Computed values

At the DFT-HSE06 level, the boron–fluorine complex (B$_{\mathrm{C}}$–F$_{\mathrm{i}}$) in 4H-silicon carbide (in its lowest form at each charge) (remark: not checked against measurements) shows a charge-state +2 relaxation volume, Fermi level pinned to the valence band edge of 13.2 Å3, a relaxation volume of the defect with charge +2, electron chemical potential at the CBM of 14.0 Å3, a strain derivative of the defect formation energy, dE_f/dε, for biaxial tension in the (001) plane, q = +2, E$_F$ at the VBM of -501 meV/%, a strain sensitivity of the defect formation energy under [100] uniaxial tensile stress, signed minimum over orientations (q = +2, Fermi level at VBM) of -217 meV/% and a max. dE_f/dε over orientations (uniaxial stress ∥ [100], tensile ε > 0, q = +2, E$_F$ = E$_{VBM}$) of -161 meV/%.

At the ωB97X-D3(BJ) level, gaseous BCl⁻ (doublet, anion of: boron monochloride) (remark: more diffuse functions might bind the anion more; the ion is at best metastable) shows a Hirshfeld charge of the boron atom of -0.65 e, a Hirshfeld charge of the chlorine atom of -0.35 e, a Hirshfeld atomic spin population of boron of 0.86 and a Hirshfeld atomic spin population of chlorine of 0.14.

According to HSE06 on r²SCAN geometries, a Ga atom (bonded to 4 O at 1.83 to 1.93 Å) in a-InGaZnO$_4$ (low density, 4.75 g/cc) (defect-free, quenched sample 2) (remark: such values missed their lab check; a learned potential made the glass) has a ⁷¹Ga quadrupole coupling C_Q (eQV_zz/h) of 24.5 MHz.

At the RPBE level, the Al adatom on fcc Al(210) (in a larger cell of 180 sites, ideal cut) (remark: not checked against measurements; this ideal face wouldn't be stable in equilibrium) shows a formation energy relative to the bulk of -0.02 eV.

At the HSE06-D3(BJ)//r²SCAN+rVV10 with a ωB97M-V cluster correction level, the etch step (*N)SiF3 + HF(g) + NH3(g) → *NH + NH3(g) + SiF4(g) (HF breaking the last Si-N back bond, with NH3 as the proton's relay; once the site has reacted with 2 HF) on (0001) face of beta-Si$_3$N$_4$ carrying 6.0 OH and 6.0 NH groups per square nanometer (1.50 nm² cell) (remark: not checked against measurements; the surface is metastable, as it has a lower form) shows a reaction energy ΔE$_r$ (free reactants → free products) of -0.53 eV, a ΔE (separated reactants → adsorbed products) of -1.48 eV and an energy required to desorb both gaseous products of 0.95 eV.

According to B2GP-PLYP-D3(BJ)//ωB97X-D3(BJ), the gas-phase dissociative ionization e⁻ + 1-C4F8 → CF3CFCFCF2⁺ + F + 2 e⁻ (parent molecule: octafluoro-1-butene) (remark: this method's mean absolute error is over its lab check's limit) has a 0 K thermochemical threshold energy of 12.82 eV.

According to r²SCAN+rVV10, Y/Nb-codoped HfO$_2$ in the antipolar Pbca phase, 12.5 cation% Y and 12.5 cation% Nb (stress-free, one quasi-random Hf24Y4Nb4O64 cell) has an effective number of nearest neighbors of Y of 6.8, an average bond length of Y of 2.254 Å, an effective number of nearest neighbors of Hf of 6.8, an average bond length of Hf of 2.135 Å, an effective number of nearest neighbors of Nb of 6.6 and an average bond length of Nb of 2.047 Å.

At the PBEsol ΔSCF on HSE06 geometries level, a Si atom (bonded to 4 O at 1.59 to 1.62 Å; 6.0 Å into the amorphous SiO2 from the interface) in a stack of amorphous Y2O3 on amorphous SiO2 (remark: atoms' shifts narrowly missed their lab check; one small model of the interface; the frozen core made Si's shifts 12% too large in test molecules) shows a Si 2p CLS vs. mean BE inside a-SiO$_2$ of 0.13 eV, a Si 2p BE shift due to initial-state effects, relative to the average BE inside the a-SiO$_2$ layer of 0.15 eV and a Si 2p binding-energy shift due to final-state effects (reference: average line inside the amorphous SiO$_2$ film) of -0.02 eV.

According to harmonic transition-state theory on RPBE//rev-vdW-DF2, Al(CH$_3$)$_2$(a) + MoO$_2$Br$_2$(a) → Al(CH$_3$)$_2$Br(a) + MoO$_2$Br(a) on a Mo(110) surface (remark: only an estimate, as no saddle converged; a reactant or product has no intact minimum) has a log₁₀(k$_1$/s⁻¹), forward step, per site with θ = 1 for each adsorbed reactant, T = 200 °C of 7.4, a log₁₀(k$_1$/s⁻¹), forward step, per site with θ = 1 for each adsorbed reactant, T = 300 °C of 8.2 and a log₁₀(k$_1$/s⁻¹), forward step, per site with θ = 1 for each adsorbed reactant, T = 400 °C of 8.8.

According to RPBE//r²SCAN+rVV10, H/TiN(100) with 1.4 H atoms nm⁻² adsorbed on the originally clean surface (0.71 nm² cell) has a Φ of 3.49 eV and a work-function difference, modified minus unmodified surface of 0.85 eV.

At the CCSD(T)//ωB97X-D3(BJ) level, the dissociative attachment process e + RuO$_2$I → I + RuO$_2$⁻ in the gas phase (remark: not checked against measurements; some of this molecule's thresholds have a large triples correction) shows a 0 K thermochemical threshold energy of 0.01 eV.

At the DFT-r2SCAN level, W on Ga's site with added H near the interface of amorphous Al2O3 on amorphous InGaZnO4 (2.4 Å into the amorphous InGaZnO4 from interface 1) (remark: one site in one model; not checked against measurements) shows a hydrogen binding energy (positive when bound, relative to the free atom) for E$_F$ at the top of the valence band of amorphous InGaZnO$_4$ of 4.73 eV, a detachment energy of hydrogen as a free atom when the Fermi level lies at midgap of amorphous InGaZnO$_4$ of 3.98 eV and an E$_b$(H) at E$_F$ = E$_C$ of a-InGaZnO$_4$ (vs. free H atom, E$_b$ > 0 means bound) of 3.22 eV.

According to r²SCAN+rVV10, rock salt AlN with Li on 4.17% of the cation sites and Ti on 8.33% of the cation sites (stress-free, one quasi-random Al42Ti4Li2N48 cell) (remark: not checked against measurements) has an a lattice parameter of 4.062 Å.

At the RPBE//rev-vdW-DF2 level, the cyclic adsorbate cyclo[CCCH(O)CHCHCH] on a Ru(10$\bar{1}$5) slab (remark: the same calculation in rev-vdW-DF2 missed its lab check) shows a ΔE$_{form}$ with H$_2$O, CH$_4$ and H$_2$ gases as the energy reference of 8.04 eV.

At the HSE06 on r²SCAN geometries level, the recoil ejection of SiF3 from the surface of HF-treated Si(111) (starting termination of one H per top Si, uptake of 3.5 HF per nm²) (kick along the outward normal to the group SiF3 as a whole, which has 1 Si-Si bond to the surface and whose Si lies 0.93 Å below the highest atom, 1.15 nm² cell at 0 K) (remark: the same calculation in r2SCAN missed its lab check on differences between elements' cohesive energies) shows an energy cost of removing a neutral SiF$_3$ group with both fragment and surface held rigid of 3.15 eV.

At the LC-ωPBE-D3(BJ)/SMD//B3LYP-D4 level, the wet-etch step in which H$_2$SO$_4$ in water breaks the Sn-O bond of the SnO$_2$ cluster model Sn(OH)$_3$-OSn(OH)$_3$ (3 further explicit waters, etchant at 1 mol/L, its parts already together, a path on which the metal first binds the new group) (remark: this method missed its lab check; in ωB97M-V/SMD it lies below a neighboring minimum, so is no barrier from that side; includes the metal's uptake of water; the metal may hold too few waters; forms with a further bridge, which can be much lower, were left out) shows a Gibbs free energy change from the isolated reactants to the second transition state (hydrogen transfer) at 25 °C of -94.4 kJ/mol.

At the r²SCAN+rVV10 on rescaled rev-vdW-DF2 geometries level, Pt substituting for one Ir atom at a depth of 0.6 Å in Si-terminated IrSi(011) (axes b < a < c) (remark: the same calculation in rev-vdW-DF2 missed its lab check on pure metals) shows a formation energy of substitutional Pt on the Ir site (referenced to the elemental solids) of -0.42 eV and an E$_{segr}$ from a like site at 3.5 Å depth to this site (negative if exothermic) of -0.14 eV.

At the r²SCAN+rVV10 level, butanethiol adsorbed on OH-covered wurtzite CoO(0001) (5.7 bridging OH/nm²) as a model for the native oxide on Co (1.40 nm² cell) (remark: not checked against measurements; includes a rearrangement of the surface) shows a non-dissociative adsorption energy (negative if bound) of -1.12 eV.

According to r²SCAN+rVV10, the clean NiAl(110) surface with an adsorbed Ni_6 cluster (lowest form found, unreacted with the surface) (remark: this method missed its lab check; a larger cell may hold a lower, longer shape) has a dissociation energy into adsorbed 4-atom and 2-atom clusters of 1.00 eV.

At the HSE06 on r²SCAN geometries level, an O atom (bonded to 3 In and 1 Zn; 2.87 Å from the defect) at an O vacancy holding two H (charge +2; as one H on metal and a hydroxyl; the missing O was bonded to 2 In and 2 Zn; nearest metals Zn at 1.8 Å, In at 2.1 Å, In at 2.4 Å, Zn at 3.0 Å and Ga at 3.4 Å) in amorphous mixed oxide of indium, gallium and zinc in the atomic proportions 1:1:2 (remark: such values missed their lab check; a learned potential made the glass) shows a ¹⁷O quadrupole coupling constant (C_Q) of 1.72 MHz.

According to RPBE//rev-vdW-DF2, AlFI3 adsorbed on Al/Rh-terminated RhAl(110) (remark: the same calculation in rev-vdW-DF2 missed its lab check; an adsorbate has partly split; some starts fell apart, so it may be short-lived) has a formation energy taking Al(s), HF(g), HI(g) and H$_2$(g) as the reference states of -5.92 eV.

According to ωB97X-D3(BJ), gaseous BeF2⁺ (doublet, cation of: beryllium difluoride) has a Hirshfeld charge of the beryllium atom of 0.92 e, a Hirshfeld atomic charge of each F of 0.04 e, a Hirshfeld atomic spin population of beryllium of -0.01 and a Hirshfeld spin population on each F atom of 0.51.

According to HSE06 on r²SCAN geometries, an O atom (bonded to 1 In, 2 Ga and 1 Zn at 1.84 to 2.32 Å) in amorphous mixed oxide of indium, gallium and zinc in the atomic proportions 2:1:2 (defect-free, quenched sample 2) (remark: such values missed their lab check; a learned potential made the glass) has a ¹⁷O quadrupole coupling constant (C_Q) of 2.53 MHz.

According to DFT-r2SCAN, a Ga atom (bonded to 5 O at 1.87 to 2.08 Å) in amorphous mixed oxide of indium, gallium and zinc in the atomic proportions 3:2:1 (defect-free, quenched sample 1) (remark: such values missed their lab check; a learned potential made the glass; the sign means little, as η is near 1) has a ⁷¹Ga quadrupole coupling C_Q (eQV_zz/h) of -3.2 MHz and an electric-field-gradient (EFG) asymmetry η of 0.98.

At the HSE06 + Boltzmann transport with a constant relaxation time level, CaIr$_3$Si$_7$ in R$\bar{3}$c (r2SCAN structure) (remark: the same calculation in r2SCAN missed its lab check on Hall coefficients for a constant mean free path) shows a weak-field ordinary Hall coefficient at 295 K with the magnetic field along the a axis of 5.37 ×10⁻¹⁰ m³/C, an ordinary Hall resistivity per unit field ρ$_H$/B at 295 K for weak B along c (negative for electron-like conduction) of 8.24 ×10⁻¹⁰ m³/C and an orientationally averaged weak-field ordinary Hall coefficient at 295 K of 6.33 ×10⁻¹⁰ m³/C.

According to transition-state theory on r²SCAN+rVV10, the reaction Si-N + H2O → Si-OH + H-N of one molecule with one Si-N bond in silicon-rich a-SiN:H ([H] = 13 at.%, cell composition Si$_{52}$N$_{56}$H$_{16}$) (at one 1.78 Å bond picked for a low transition state, with the attacked Si bonded to 3 N and 1 Si, and the leaving N to 3 Si at angles of 103° and 113° to the bond) (remark: not checked against measurements; the glass is a bond-switching model; no tunnelling or back reaction) has a log₁₀ A (pre-exponential factor A in s⁻¹, with zero-point correction, 900 °C) of 13.5.

At the harmonic transition-state theory on optB88-vdW//rev-vdW-DF2 level, the reaction Ti(CH3)2(Cp)* → Ti(CH3)2* + (Cp)* on Al-terminated Al3Ti(110) (remark: the same calculation in rev-vdW-DF2 missed its lab check on barriers; only an estimate, as no saddle converged) shows a log10 of the forward rate constant in s⁻¹ at 200 °C of 0.7, a log10 of the forward rate constant in s⁻¹ at 300 °C of 2.8, a log10 of the forward rate constant in s⁻¹ at 400 °C of 4.3 and a log10 of the reverse rate constant in s⁻¹ at 300 °C, per site at unit coverages of 6.0.

At the RPBE on r²SCAN geometries level, dissolved Fe in CuAl2 in I4/mcm (rich limits set by the pure elements or spontaneous vacancies, ignoring other compounds) (remark: the same calculation in r2SCAN missed its lab check; this route is in doubt) shows an activation energy for Al-vacancy-mediated diffusion at equilibrium under Cu-rich conditions, referenced to the most stable site of 2.48 eV and an equilibrium E$_a$ for Al-vacancy-assisted diffusion from the ground-state site, Al-rich of 3.39 eV.

At the detailed balance with unit sticking on optB88-vdW//rev-vdW-DF2 level, CH$_4$ adsorbed on the Si-terminated TiSi(210) surface (b < c < a) (remark: the same calculation in rev-vdW-DF2 missed its lab check on binding energies) shows a log10(k$_{des}$/s⁻¹) at 200 °C of 11.7, a log10(k$_{des}$/s⁻¹) at 300 °C of 12.1 and a log10(k$_{des}$/s⁻¹) at 400 °C of 12.3.

At the harmonic transition-state theory on optB88-vdW//rev-vdW-DF2 level, SiHF$_3$* dissociation to SiHF$_2$* + F* over the hexagonal MoSi$_2$(10$\bar{1}$1) surface with Si termination (remark: the same calculation in rev-vdW-DF2 missed its lab check on barriers) shows a log10 of the forward rate constant in s⁻¹ at 200 °C of 1.0, a log10 of the forward rate constant in s⁻¹ at 300 °C of 2.8, a log10 of the forward rate constant in s⁻¹ at 400 °C of 4.1 and a log10 of the probability of reaction per surface impingement from the gas at 300 °C of -9.9.

At the ωB97M-V/SMD//B3LYP-D4 level, the aqueous oxidation of the Si-H bond of Si(OSiH3)3-H (a cluster model of silicon's native oxide) by H2O2 with HF (3 further explicit waters, etchant at 1 mol/L, its parts already together, multistep oxidation) (remark: this method missed its lab check) shows an electronic complexation energy (reactant complex minus separated reactants) of -21.6 kJ/mol, an E$_{elec}$ rel. to isolated reactants (TS1, Si-O formation/H transfer) of 20.9 kJ/mol, a ΔE$_{elec}$ of the intermediate (adduct) vs. separated reactants of 11.6 kJ/mol, an electronic energy of the second transition state relative to the separated reactants (H-O forms, Si-H breaks, O-O breaks and H transfer) of 72.4 kJ/mol and an electronic energy of the product complex relative to the isolated reactants of -484.6 kJ/mol.

According to r²SCAN on HSE06 geometries, the arsenic–germanium complex (As$_{\mathrm{Si}}$–Ge$_{\mathrm{Si}}$) in alpha-quartz silica (charge 0, spin 1/2, about C1 symmetry, nucleus: Si with 4 O at 1.61 to 1.62 Å, 3.18 Å from the atom with the most spin) (remark: this charge is never the stable one; the isotropic part lacks core polarization) has a ²⁹Si isotropic hyperfine coupling constant of -21.5 MHz and a ²⁹Si anisotropic hyperfine parameter b (with A∥ = a + 2b) of -1.39 MHz.